Simulation summary

| Compound | Case | Method | Remark | Bond cleavage energy at 0 K [eV] |
|---|---|---|---|---|
| the gas-phase dissociation TiF4(C2H4) → TiF3(C2H4) + F | - | CCSD(T)//ωB97X-D3(BJ) | not checked against measurements; some of this molecule's thresholds have a large triples correction | 5.37 |
| the gas-phase dissociation Sb(NEtMe)2(OH) → Sb(NEtMe)(OH) + NEtMe | - | B2GP-PLYP-D3(BJ)//ωB97X-D3(BJ) | not checked against measurements | 2.43 |
| the gas-phase dissociation BMe2(OPh) → BMe(OPh) + CH3 | - | r2SCAN-D4//ωB97X-D3(BJ) | not checked against measurements | 4.10 |
| the gas-phase dissociation Cr(CO)4(NMe3) → Cr(CO)3(NMe3) + CO | - | ωB97M-V//ωB97X-D3(BJ) | not checked against measurements | 1.30 |
| SbH$_2$(NiPr$_2$)(g) dissociating to SbH$_2$(g) and NiPr$_2$(g) | - | PBE0-D3(BJ)//ωB97X-D3(BJ) | not checked against measurements | 1.88 |
| the gas-phase dissociation YCl3(py) → YCl2(py) + Cl | py: pyridine | r2SCAN-D4//ωB97X-D3(BJ) | not checked against measurements | 5.15 |
| the gas-phase dissociation TeCl(OtBu) → TeCl + OtBu | - | PBE0-D3(BJ)//ωB97X-D3(BJ) | not checked against measurements | 2.21 |
| gas-phase dissociation SbCl2(OSiMe3) → SbCl(OSiMe3) + Cl | - | ωB97M-V//ωB97X-D3(BJ) | not checked against measurements | 3.52 |
| gas-phase dissociation YEt2(NH2) → YEt2 + NH2 | - | r2SCAN-D4//ωB97X-D3(BJ) | not checked against measurements | 4.08 |
| gas-phase dissociation Mg(NEtMe)2 → Mg(NEtMe) + NEtMe | - | B2GP-PLYP-D3(BJ)//ωB97X-D3(BJ) | not checked against measurements | 2.97 |
| the gas-phase dissociation SbH2(OtBu) → SbH(OtBu) + H | - | CCSD(T)//ωB97X-D3(BJ) | not checked against measurements | 2.71 |
| gas-phase dissociation W(CO)5(py) → W(CO)4(py) + CO | py: pyridine | B2GP-PLYP-D3(BJ)//ωB97X-D3(BJ) | not checked against measurements | 1.88 |
| splitting of a free WF$_4$Cl$_2$ molecule into neutral WF$_4$Cl and Cl fragments | - | CCSD(T)//ωB97X-D3(BJ) | not checked against measurements; some of this molecule's thresholds have a large triples correction | 2.86 |
| gas-phase dissociation BCl2(hfac) → BCl(hfac) + Cl | hfac: hexafluoroacetylacetonato | B2GP-PLYP-D3(BJ)//ωB97X-D3(BJ) | not checked against measurements | 2.61 |
| gas-phase dissociation Se(NEtMe)2 → Se(NEtMe) + NEtMe | - | ωB97M-V//ωB97X-D3(BJ) | not checked against measurements | 1.74 |
| the gas-phase dissociation AsCl2(OiPr) → AsCl2 + OiPr | - | CCSD(T)//ωB97X-D3(BJ) | not checked against measurements | 3.39 |